First-principles data

At the PBEsol level, Li$_2$CeN$_2$ (space group P$\bar{3}$m1) shows a computed smallest direct gap of 1.372 eV. According to rVV10, a sheet of NpO2F2 (space group R-3m) (3 layers) (remark: doubtful: the gap is so narrow that the bands may be inverted) has an electron effective mass of 6.80 electron masses.